Calculations on (Sc, P) co-doped monoclinic Hf$_{0.5}$Zr$_{0.5}$O$_{2}$ (P21/c) with 6.25% Sc and 6.25% P on the cation sites (fully relaxed, single Hf$_{14}$Zr$_{14}$Sc$_{2}$P$_{2}$O$_{64}$ SQS) with r²SCAN (remark: not checked against measurements) yield an average high-frequency dielectric constant ε$_{∞}$ of 4.53. Calculations on a complex of indium replacing hafnium and a lithium interstitial in monoclinic HfO$_{2}$ (charge -1, spin 1/2, about C1 symmetry, nucleus: Hf with 7 O at 2.08 to 2.24 Å, 3.23 Å from the atom with the most spin) with HSE (remark: hardly checked against measurements for such a metal; this charge is never the stable one; the orbital term is left out, and may be large; the isotropic part lacks core polarization) yield a smallest-magnitude principal value of the ¹⁷⁷Hf hyperfine tensor of -8.43 MHz, a ¹⁷⁷Hf principal hyperfine coupling constant (middle by magnitude) of -22.9 MHz and a largest-magnitude principal value of the ¹⁷⁷Hf hyperfine tensor of -25.5 MHz. With r²SCAN, we obtain for the chlorine-on-oxygen substitutional defect in In$_{2}$O$_{3}$ (amorphous) (on a fourfold-coordinated O site with In neighbors at 2.09, 2.14, 2.21 and 2.27 Å in the defect-free host) (remark: a learned potential made the glass; not checked against measurements; one site in one model; a lower form of another sort isn't counted) a Fermi level, counted upwards from the conduction band minimum, at which the ion takes two electrons and parts into a neutral O vacancy and a distant ion (charge +1) of 0.76 eV. With r²SCAN, we obtain for an O vacancy holding two H in amorphous In-Ga-Zn oxide (In:Ga:Zn = 3:1:2) (remark: a learned potential made the glass; not checked against measurements) a site-to-site standard deviation of the lowest H hopping barrier, metal-to-metal hops, q = 0 of 0.30 eV.